Computed values

When Ca on Ga's site next to interstitial F in wurtzite GaN [P63mc] (charge -2, Cs symmetry, local vibrational mode: the 8th highest of 8 found about its light atoms, in a phonon gap) is calculated with r2SCAN (remark: further local modes may be missing), the fractional contribution of the defect's fluorine atom to the kinetic energy of the mode is 0.40, the fraction of the mode's kinetic energy on a Ga atom 2.00 Å from the defect's F atom (larger fraction of 2 such atoms) is 0.09, the fraction of the mode's kinetic energy on a Ga atom 2.00 Å from the defect's F atom (smaller fraction of 2 such atoms) is 0.09, the fraction of the mode's kinetic energy on a Ca atom 2.07 Å from the defect's F atom is 0.08, the fraction of the mode's kinetic energy on one N atom 2.40 Å from the defect F atom is 0.05 and the angle between the c axis and the displacement of the defect F atom is 41 deg.